DFT results

Crystal  Case  Method  Remark  Result
the reaction Ta(CH3)(NH3)Cl2* → Ta(CH3)Cl2* + NH3* on N-terminated ε-TaN(10-11)  -  optB88-vdW//rev-vdW-DF2  the same calculation in rev-vdW-DF2 missed its lab check; no saddle was found on the path  top of the proposed energy profile, referenced to the adsorbed reactant 0.54 eV
clean GaN(0001)-2×2 with Ga adatoms  reaction AsH3(g) → AsH2* + H* (dissociative adsorption; AsH2 goes to the Ga rest atom and H to the Ga adatom) at an adatom and the nearest rest atom (bare Ga and bare Ga), 1.05 nm² cell  transition-state theory on HSE06-D3(BJ)//r2SCAN+rVV10  r2SCAN+rVV10 missed its lab check on barriers  log10 of the surface reaction rate constant in s⁻¹, starting from the adsorbed state, at 700 °C 10.2; log10 of the surface reaction rate constant in s⁻¹, starting from the adsorbed state, at 900 °C 10.7; log10 of the surface reaction rate constant in s⁻¹, starting from the adsorbed state, at 1100 °C 11.0